* rock-salt MgO with 4 Be for Mg in 16 formula units, one quasi-random cell, (111) film at +2% biaxial strain, space group P1, pseudocubic axes a ≤ b ≤ c: r²SCAN+rVV10 (remark: not checked against measurements; for one orientation of the dopants; includes local shifts around the defects) average Mg polar off-centering along a 0.049 Å, site-averaged Mg polar displacement δb 0.056 Å, mean Mg polar displacement ⟨uc⟩ 0.076 Å, polarization estimated from nominal ionic charges 54.1 μC cm⁻²